crystal & symmetry & method & bulk modulus B [GPa] \\
\hline
orthorhombic NiBiSe (nickel bismuth selenide) & Pmn2$_{1}$ & GGA-PBEsol & 96 \\
orthorhombic Zn$_{3}$Se$_{2}$Te & Imm2 & SevenNet-l3i5+D3(BJ) (machine-learned potential) & 60 \\
trigonal In$_{3}$Ga$_{3}$P$_{4}$Sb$_{2}$ & P3m1 & PET-MAD-S 1.6 (machine-learned potential) & 60 \\
tetragonal LaAg$_{2}$GeSi & I4mm & HSE & 90 \\
TaRhNi2 & I-4m2 & MACE-MPA-0 (machine-learned potential) & 229 \\
Cd2Zn3Te5 & I-4m2 & MACE-MPA-0 (machine-learned potential) & 41 \\
trigonal SnSi$_{5}$ (tin silicide) & P3m1 & LDA & 83 \\
tetragonal intermetallic V$_{2}$MoRu & P4/mmm & GGA-PBEsol & 263 \\